Simulation summary

According to PBEsol, NaLa2TlSe3S (space group C2/m) (C2/m order with 50% unlike pairs) has an energy relative to the Pm ordering of 7.121 meV/atom.
At the LDA level, BaSrH₂Br₄ (space group P1) (P1-ordered, unlike-pair fraction 50%) (remark: doubtful: it includes the strain energy of another functional's geometry) shows an energy relative to the Pm ordering of 6.733 meV/atom.